Simulation summary

GGA-PBE predicts that the point defect Zr_La in AlLaO3 (space group Imma) (1 in 8) has a total magnetization of the cell of 1 Bohr magnetons and a largest single-site spin moment (m_max) of 0.617 Bohr magnetons.
PBE+D3(BJ) gives a two-dimensional structure of GeSSe (space group P2_1/m) (3 layers) an average DOS within approximately ±0.2 eV of the Fermi level of 0.123 states/eV per atom.
HSE03 gives a neutral B vacancy in cristobalite-type BPO4 (space group I-4) (30-atom cell) a theoretical maximum gap around the Fermi energy of 5.946 eV, a theoretical HOMO-LUMO gap of 1.255 eV, a total magnetization of the cell of 3 Bohr magnetons and a largest single-site spin moment (m_max) of 0.549 Bohr magnetons.
r²SCANh predicts that Al2GaInSb4 (space group I-42m) (remark: doubtful: it includes the strain energy of another functional's geometry) has an energy relative to the composition-weighted average of InAlSb2 and GaAlSb2 in their P-4m2 forms of -0.756 meV per atom.
GGA-PBEsol gives CSi4 (space group C2/m) a cell volume per atom of 15.6 Å3/atom.
PBE+D3(BJ) gives the (10-10) surface of wurtzite CdSe (space group P6_3mc) (3.8 Å film) a theoretical Eg (direct) of 1.935 eV. Experimentally, bulk CdSe (P63mc) has a band gap of 1.74 eV (300 K).
GGA-PBE predicts that the (11-20) surface of In2NAs (space group P3m1) (3.9 Å film) has a VBM depth below vacuum of 5.03 eV.
GGA-PBEsol predicts that Cl3Cs2F3Tl2 (space group R3m) has a cell volume per atom of 27.2 Å3/atom.